Simulation summary

| formula | space group | method | result |
|---|---|---|---|
| SrSnO3 | R-3, No. 148 | r²SCAN | in-plane (ab) electron effective mass 0.35 mₑ; conduction-band effective mass along c 0.46 mₑ |
| BaDy2NiO5 | Immm, No. 71 | r2SCAN+U | maximum atomic-sphere spin moment excluding 4f moments 1.60 Bohr magnetons |
| CuInTeS | Cc, No. 9 | r2SCAN+rVV10 | number of 3d electrons per copper atom in filled states 9.8; occupied Cu 3d band center relative to the valence band maximum -2.03 eV; number of 5s electrons per indium atom in filled states 1.1; occupied In 5s band center relative to the valence band maximum -6.59 eV; number of 5p electrons per indium atom in filled states 1.6; number of 5s electrons per tellurium atom in filled states 1.7 |
| Sr2Au2Pb | Cmmm, No. 65 | r²SCAN | ratio of absorption cross-section to particle volume for a small sphere suspended in water at wavelengths of 400 to 700 nm 24 μm²/μm³; ratio of absorption cross-section to particle volume for a small sphere suspended in water at wavelengths of 700 to 1350 nm 9.0 μm²/μm³ |
| TlHg2Br5 | Cmcm, No. 63 | r2SCAN+rVV10 | E_f -0.6 eV atom⁻¹ |
| C14H18Ag2Br4N2 | P2_1/c, No. 14 | r2SCAN+rVV10 shifted to the HSE06 gap | refractive index at 589 nm at 37° to the c axis 1.72; refractive index along the b axis at 589 nm 1.87; refractive index at 589 nm for light polarized at 45° to a 1.90 |
| Fr5AuPoO2 | P4/mmm | r2SCAN+rVV10 | average Bader volume of Fr 43.0 Å^3; average Bader volume of Au 34.8 Å^3; average Bader volume of Po 65.3 Å^3; average Bader volume of O 16.1 Å^3 |
| TlCuNpSe3 | Cmcm | HSE | computed min. direct gap 1.60 eV |